Relaxed structures from a DFT study of Hf on La's site next to interstitial H in La2O3 (P-3m1); at a 4-fold site of O

They can include metastable forms, forms that only their symmetry keeps from distorting, and reference structures, such as a clean host or a free molecule. Many lattices were held, and may come from another functional. Learned potentials proposed many of the starting structures, and made any amorphous part.

A supercell with the defect (1 H, 1 Hf, 27 La and 42 O atoms), relaxed in r2SCAN:
71
Lattice="9.8381 -3.408 0 1.9676 -10.224 -6.127 -1.9676 10.224 -6.127" pbc="T T T"
La 6.027 -1.259 -10.796
La 7.782 -4.654 -10.737
La 1.963 -1.088 -10.681
La 0.092 2.245 -10.681
O 7.979 -2.356 -10.12
O 3.956 -2.206 -10.118
O 9.841 -5.648 -10.047
O 2.008 1.122 -9.911
O 5.989 -1.195 -8.43
O 7.743 -4.631 -8.343
O 7.813 2.257 -8.327
O 9.817 -7.996 -8.234
O 3.932 -4.554 -8.22
O 3.972 2.294 -8.225
O 1.961 -1.146 -8.135
O 0.016 2.319 -8.141
La 5.829 -5.833 -7.658
La 1.965 -5.734 -7.667
La 7.9 -2.352 -7.665
La 5.923 1.061 -7.698
La 0.081 4.694 -7.686
La 7.768 -9.049 -7.621
La 9.758 -5.681 -7.621
La 4.009 -2.233 -7.639
La 3.942 4.594 -7.635
La 1.99 1.153 -7.532
O 5.46 -10.021 -6.255
O 7.658 -6.898 -6.308
O 4.269 -0.084 -6.255
O 10.101 -10.336 -6.175
O 2.366 -9.961 -6.217
O 3.958 -7.261 -6.225
O 9.509 -3.567 -6.223
O 1.968 3.759 -6.207
O -0.03 6.97 -6.2
O 5.908 -3.286 -6.053
O 1.969 -3.448 -6.036
O 7.81 0.078 -6.035
O 5.918 3.395 -6.014
O 4.001 6.715 -5.925
O 1.933 1.113 -4.97
La 1.886 -1.204 -4.685
La 3.936 2.231 -4.703
La -0.006 2.344 -4.724
La 5.886 -7.964 -4.572
La 9.949 -7.962 -4.594
La 7.781 -4.457 -4.624
La 5.964 -1.054 -4.617
La 7.828 2.299 -4.612
La 1.994 5.706 -4.624
La 3.904 -4.338 -4.543
O 7.895 -9.159 -4.148
O 9.677 -5.678 -4.07
O 2.08 -5.722 -3.96
O 5.834 -5.669 -4.002
O 3.982 -2.066 -3.977
O 7.928 -2.188 -3.882
O 3.878 4.44 -3.913
O -0.018 4.571 -3.944
O 5.869 1.197 -3.848
H 1.957 -3.195 -2.971
O 1.878 -0.641 -2.348
O 3.581 2.049 -2.292
O 0.353 2.135 -2.304
O 4.071 -4.378 -2.172
O 7.926 -4.491 -2.092
O 5.912 -1.13 -1.946
La 9.949 -5.675 -1.652
La 3.753 -2.12 -1.613
La 8.017 -2.217 -1.52
Hf 1.944 1.161 -1.298

A supercell with the defect (1 H, 1 Hf, 27 La and 42 O atoms), relaxed in HSE06:
71
Lattice="9.8381 -3.408 0 1.9676 -10.224 -6.127 -1.9676 10.224 -6.127" pbc="T T T"
La 6.04 -1.278 -10.776
La 7.762 -4.665 -10.722
La 1.959 -1.09 -10.68
La 0.103 2.246 -10.678
O 7.996 -2.361 -10.112
O 3.957 -2.197 -10.111
O 9.842 -5.65 -10.047
O 2.019 1.117 -9.92
O 6.001 -1.204 -8.429
O 7.731 -4.641 -8.349
O 7.823 2.251 -8.316
O 9.81 -7.999 -8.234
O 3.928 -4.548 -8.2
O 3.981 2.299 -8.228
O 1.958 -1.148 -8.127
O 0.025 2.312 -8.122
La 5.818 -5.857 -7.67
La 1.958 -5.732 -7.677
La 7.911 -2.368 -7.672
La 5.926 1.054 -7.71
La 0.101 4.703 -7.688
La 7.75 -9.047 -7.635
La 9.748 -5.68 -7.636
La 4.015 -2.224 -7.645
La 2.005 1.151 -7.551
La 3.935 4.601 -7.643
O 5.45 -10.018 -6.276
O 7.608 -6.926 -6.335
O 4.301 -0.084 -6.278
O 10.16 -10.358 -6.175
O 2.381 -9.954 -6.217
O 3.967 -7.282 -6.229
O 9.467 -3.613 -6.222
O 1.972 3.805 -6.214
O -0.027 7.002 -6.226
O 1.953 -3.441 -6.002
O 5.91 -3.253 -6.024
O 7.814 0.08 -6.006
O 5.899 3.389 -5.987
O 4.001 6.691 -5.868
O 1.919 1.117 -5.029
La 1.86 -1.207 -4.679
La 3.933 2.224 -4.702
La -0.014 2.36 -4.72
La 5.895 -7.961 -4.572
La 9.972 -7.964 -4.569
La 7.773 -4.444 -4.608
La 5.965 -1.057 -4.625
La 7.813 2.293 -4.599
La 2.005 5.709 -4.611
La 3.901 -4.312 -4.529
O 7.905 -9.168 -4.151
O 9.658 -5.687 -4.059
O 5.828 -5.665 -4.003
O 3.966 -2.04 -3.979
O 2.097 -5.724 -3.945
O 7.933 -2.18 -3.877
O 3.863 4.422 -3.902
O -0.019 4.579 -3.945
O 5.86 1.192 -3.85
H 1.949 -3.199 -2.993
O 1.856 -0.648 -2.355
O 3.575 2.039 -2.309
O 0.349 2.146 -2.312
O 4.077 -4.354 -2.179
O 7.92 -4.482 -2.078
O 5.915 -1.134 -1.918
La 9.944 -5.68 -1.659
La 3.738 -2.1 -1.629
La 8.029 -2.205 -1.528
Hf 1.938 1.159 -1.291

A supercell with the defect (1 H, 1 Hf, 27 La and 42 O atoms), relaxed in PBEsol:
71
Lattice="9.8381 -3.408 0 1.9676 -10.224 -6.127 -1.9676 10.224 -6.127" pbc="T T T"
La 6.041 -1.278 -10.772
La 7.763 -4.67 -10.723
La 1.963 -1.091 -10.681
La 0.098 2.243 -10.678
O 7.992 -2.365 -10.101
O 3.958 -2.196 -10.099
O 9.842 -5.654 -10.047
O 2.019 1.119 -9.921
O 7.731 -4.645 -8.35
O 6.003 -1.206 -8.428
O 7.825 2.26 -8.309
O 9.807 -8.004 -8.243
O 3.926 -4.548 -8.205
O 3.982 2.297 -8.234
O 1.956 -1.15 -8.139
O 0.024 2.312 -8.121
La 5.816 -5.86 -7.667
La 1.958 -5.735 -7.681
La 7.912 -2.374 -7.669
La 5.926 1.051 -7.708
La 0.104 4.708 -7.685
La 7.749 -9.048 -7.637
La 9.745 -5.684 -7.636
La 4.015 -2.222 -7.644
La 2.005 1.148 -7.552
La 3.931 4.598 -7.645
O 5.446 -10.027 -6.269
O 7.609 -6.93 -6.341
O 4.298 -0.089 -6.287
O 10.171 -10.371 -6.176
O 2.374 -9.939 -6.216
O 3.97 -7.278 -6.23
O 9.467 -3.624 -6.23
O 1.976 3.817 -6.223
O -0.017 7.021 -6.242
O 1.947 -3.439 -5.992
O 5.915 -3.248 -6.015
O 7.8 0.086 -5.993
O 5.88 3.38 -5.964
O 3.993 6.694 -5.857
O 1.917 1.118 -5.037
La 1.86 -1.21 -4.688
La 3.936 2.23 -4.705
La -0.016 2.365 -4.725
La 5.896 -7.964 -4.571
La 9.978 -7.958 -4.562
La 7.771 -4.444 -4.608
La 5.966 -1.06 -4.624
La 7.804 2.288 -4.601
La 2.007 5.714 -4.611
La 3.899 -4.314 -4.532
O 7.909 -9.167 -4.136
O 5.83 -5.667 -3.997
O 9.662 -5.683 -4.048
O 3.961 -2.043 -3.98
O 2.095 -5.725 -3.937
O 7.938 -2.182 -3.882
O 3.86 4.425 -3.898
O -0.02 4.581 -3.948
O 5.857 1.19 -3.848
H 1.95 -3.21 -3.005
O 1.858 -0.653 -2.363
O 3.586 2.044 -2.309
O 0.347 2.151 -2.321
O 4.074 -4.352 -2.185
O 7.918 -4.483 -2.08
O 5.918 -1.133 -1.94
La 9.953 -5.67 -1.659
La 3.735 -2.097 -1.63
La 8.034 -2.202 -1.531
Hf 1.941 1.161 -1.289

A supercell with the defect (1 H, 1 Hf, 27 La and 42 O atoms), relaxed in RPBE:
71
Lattice="9.8381 -3.408 0 1.9676 -10.224 -6.127 -1.9676 10.224 -6.127" pbc="T T T"
La 6.023 -1.261 -10.802
La 7.783 -4.652 -10.745
La 1.962 -1.09 -10.683
La 0.091 2.245 -10.682
O 9.842 -5.649 -10.053
O 7.981 -2.354 -10.125
O 3.953 -2.206 -10.12
O 2.01 1.122 -9.914
O 5.991 -1.196 -8.433
O 7.742 -4.63 -8.35
O 7.814 2.254 -8.322
O 9.818 -7.994 -8.233
O 3.932 -4.551 -8.213
O 3.976 2.294 -8.226
O 1.959 -1.148 -8.132
O 0.016 2.318 -8.136
La 5.831 -5.832 -7.658
La 1.965 -5.731 -7.668
La 7.902 -2.354 -7.668
La 5.923 1.058 -7.699
La 0.087 4.698 -7.685
La 7.772 -9.049 -7.618
La 9.753 -5.68 -7.624
La 4.01 -2.231 -7.64
La 3.942 4.593 -7.637
La 1.992 1.153 -7.536
O 7.654 -6.899 -6.315
O 4.276 -0.084 -6.263
O 10.112 -10.334 -6.18
O 2.352 -9.969 -6.209
O 5.471 -10.032 -6.249
O 3.959 -7.244 -6.22
O 9.499 -3.575 -6.226
O 1.969 3.77 -6.214
O -0.029 6.976 -6.209
O 5.912 -3.287 -6.053
O 1.967 -3.449 -6.029
O 7.81 0.076 -6.03
O 5.918 3.392 -6.011
O 3.999 6.717 -5.92
O 1.931 1.113 -4.973
La 1.881 -1.212 -4.686
La 3.94 2.231 -4.702
La -0.01 2.349 -4.726
La 5.89 -7.963 -4.572
La 9.955 -7.963 -4.592
La 7.778 -4.454 -4.624
La 5.967 -1.055 -4.623
La 7.826 2.299 -4.617
La 1.998 5.708 -4.626
La 3.904 -4.338 -4.548
O 7.898 -9.16 -4.158
O 9.669 -5.682 -4.069
O 2.085 -5.725 -3.958
O 5.835 -5.67 -4.005
O 3.981 -2.061 -3.981
O -0.017 4.576 -3.951
O 7.927 -2.187 -3.882
O 3.876 4.438 -3.916
O 5.871 1.193 -3.849
H 1.955 -3.201 -2.981
O 1.871 -0.649 -2.354
O 0.347 2.144 -2.311
O 3.59 2.051 -2.297
O 4.076 -4.372 -2.175
O 7.925 -4.49 -2.082
O 5.912 -1.132 -1.932
La 9.948 -5.677 -1.65
La 3.75 -2.119 -1.614
La 8.017 -2.214 -1.518
Hf 1.944 1.163 -1.293
